{"compound": "TiNbMo2", "space_group": "Fm-3m", "system": "Va(Nb)⁰ defect, pure-element reservoirs, 32-atom supercell", "method": "PBEsol", "E_f [eV]": 3.93}
{"compound": "(100) Zr2Co2Sn surface", "space_group": "P4/mbm", "system": "film 14.2 angstroms in thickness", "method": "PBEsol", "work function Φ [eV]": 3.58}
{"compound": "Y5Ru4Ga", "space_group": "P4/mmm", "method": "PBEsol", "elastic stiffness c44 [GPa]": 42.25, "Poisson's ratio (Hill)": 0.308, "isotropic aggregate VP [km/s]": 4.710, "shear sound speed (polycrystalline) [km/s]": 2.481, "Debye temperature (elastic) [K]": 306.6}
{"compound": "ZrSnS2Te2", "space_group": "P-3m1", "system": "neutral Te vacancy, 24-atom cell, from the pure elements", "method": "N12", "remark": "doubtful: it includes the strain energy of another functional's geometry", "E_f [eV]": 0.05}
{"compound": "CrFe2Pt9", "space_group": "P4/mmm", "method": "PBEsol", "total magnetic moment per atom [Bohr magnetons per atom]": 0.96}
{"compound": "Ta3TiC4", "space_group": "R-3m", "method": "PBEsol", "density of states N(E) averaged over approximately EF ± 0.2 eV [states/eV per atom]": 0.298}
{"compound": "(101) L10 VIr surface", "system": "film 4.4 angstroms in thickness", "method": "r²SCAN", "work function Φ [eV]": 4.66}
{"compound": "MnSn4", "space_group": "Fmmm", "method": "PBEsol+DMFT", "largest persistent d-electron local moment in the paramagnet [Bohr magnetons]": 2.554, "maximum equal-time d-shell moment [Bohr magnetons]": 2.913}
{"compound": "HfFe4Al", "space_group": "F-43m", "system": "W(Hf) defect, 1 in every 4 substituted", "method": "r²SCAN", "ΔE_sub [eV]": 1.25}
{"compound": "(110) WN surface", "space_group": "Pm-3m", "system": "film 9.6 angstroms in thickness", "method": "rMS-RPBEl", "remark": "doubtful: it includes the strain energy of another functional's geometry", "surface formation energy [J/m2]": 3.39}
{"compound": "(010) InGaNAs surface", "space_group": "Cm", "system": "film 5.5 angstroms in thickness", "method": "HSE12s", "theoretical Eg [eV]": 1.04}
{"compound": "Ge2N2O", "space_group": "Cm", "system": "Na(Ge) defect, 1 in every 12 substituted", "method": "LDA", "remark": "doubtful: it includes the strain energy of another functional's geometry", "ΔE_sub [eV]": 6.98}
{"compound": "(001) Mg2ZnO3 surface", "space_group": "P4/nmm", "system": "film 12.7 angstroms in thickness", "method": "PBEsol", "electron affinity (EA) [eV]": 3.54}
{"compound": "HfTaGe", "space_group": "I4/mmm", "system": "Zr(Hf) defect, doped with 25% zirconium", "method": "PBEsol", "density of states N(E) averaged over approximately EF ± 0.4 eV [states/eV per atom]": 0.479}
{"compound": "Ag2Rh2Pt5", "space_group": "Imm2", "method": "r2SCAN+rVV10", "remark": "doubtful: it includes the strain energy of another functional's geometry", "mixing energy relative to Rh4Pt5 and Ag4Pt5 in the I4/mmm structure [meV per atom]": 83.16}
{"compound": "Ta5Co", "space_group": "Cmmm", "method": "HSE06", "density of states N(E) averaged over approximately EF ± 0.2 eV [states/eV per atom]": 0.707}